Simulation summary

Crystal	Theory	Remark	Calculated band-gap energy of the gate insulator [eV]
amorphous Y2O3 on AlGaAs2	dielectric-dependent PBE0	a learned potential made the glass; this method failed its lab check	5.464